Computed values

## β-Si3N4(0001) slab capped with 6.0 OH/nm² and 6.0 NH/nm², etch step (*N)2(*NH)SiF + HF(g) + HF(g) → (*N)(*NH)SiF2 + *NH + HF(g) (HF breaking the Si-N back bond (to *N), with a second HF as the proton's relay), 1.50 nm² cell
HSE06-D3(BJ)//r²SCAN+rVV10 with a ωB97M-V cluster correction results
remark: not checked against measurements; the surface is metastable, as it has a lower form
total adsorption energy of the two co-adsorbed reactants (negative for exothermic adsorption): -0.85 eV
energy of the separated products relative to the separated reactants: -0.01 eV
reaction energy ΔE_r (free reactants to adsorbed products, desorption excluded): -0.25 eV

## hydroxylated α-cristobalite SiO2(101) (4.9 OH/nm², single silanols), etch step (*O)3Si(SH) + HF(g) + H2O(g) → (*O)2SiF(SH) + *OH + H2O(g) (HF breaking the Si-O back bond, with H2O as the proton's relay), 1.63 nm² cell
HSE06-D3(BJ)//r²SCAN+rVV10 results
remark: not checked against measurements
total adsorption energy of the two co-adsorbed reactants (negative for exothermic adsorption): -1.32 eV
energy of the separated products relative to the separated reactants: 0.51 eV
E(separated products) − E(separated reactants) at the best site found: -0.33 eV
reaction energy ΔE_r (free reactants to adsorbed products, desorption excluded): 0.01 eV

## GaN(0001), with three Cl for every four top Ga atoms, etch step *GaCl2 + *N + HF(g) + H2O(g) → *GaCl2-F + *N-H + H2O(g) (HF splitting its H-F bond over GaCl2 and N, with H2O as the proton's relay), 1.05 nm² cell
r²SCAN+rVV10 results
remark: not checked against measurements; other bonds change too; the polar slab has an unscreened field
total adsorption energy of both molecules before reaction, negative if bound: -1.72 eV

## Si(111), with one H on each top Si atom, etch step (*Si)2Si(OH)2 + H2O(g) + NH3(g) → (*Si)Si(OH)3 + *SiH + NH3(g) (H2O breaking the Si-Si back bond, with NH3 as the proton's relay; once the site has reacted with 1 H2O), 1.15 nm² cell
HSE06-D3(BJ)//r²SCAN+rVV10 with a CCSD(T) cluster correction results
remark: not checked against measurements
total adsorption energy of both molecules before reaction, negative if bound: -0.89 eV
net reaction energy including product desorption, relative to the separated reactants: -0.79 eV
energy of the adsorbed products relative to the separated reactants, before desorption: -1.31 eV
desorption energy (E_des) of the gas-phase product: 0.52 eV